Computed values

Crystal; Space group; Case; Theory; Remark; ⁶⁷Zn Fermi contact parameter a [MHz]; b(⁶⁷Zn) (hyperfine convention A∥ = a + 2b) [MHz]
wurtzite ZnO; P63mc; Ga on Zn's site next to a vacancy of Zn, charge +1, spin 1, about Cs symmetry, nucleus: Zn with 4 O at 1.94 to 2.00 Å, 2.0 Å from the atom with the most spin, mean of 2 alike, the lower in isotropic coupling's size of 2 such; HSE; the isotropic part lacks core polarization; -9.24; -0.86
InGaZnO4; P2/m; vacancy of Ga next to a vacancy of O, Ga and Zn ordered in rows, charge 0, spin 1/2, on the O site with 2 Ga and 2 Zn at a mean 1.99 Å, about C1 symmetry, nucleus: Zn with 4 O at 1.96 to 1.99 Å, 1.99 Å from the atom with the most spin; PBEsol on HSE06 geometries; the isotropic part lacks core polarization; -14.5; -2.64